At the r2SCAN on r2SCAN+rVV10 geometries level, a Cl atom (bonded to Si of the surface; one of 2 alike) of reacted MoCl5 (split into Cl3Mo (on Si) and 2 × Cl (on Si)) on bare Si(100), with buckled dimers (p(2×2)) (coverage 0.85 per nm²) (remark: other products may be lower) shows a Bader charge of Cl (ground state) of -0.75 e, a Bader charge of Cl (with the core hole, counting its charge) of -0.02 e, an adsorbate's gain of Bader electrons with the core hole (which overstates the charge transfer) of 0.15 and a range of the initial-state Cl 2p3/2 shifts over the like atoms (highest less lowest) of 0.10 eV.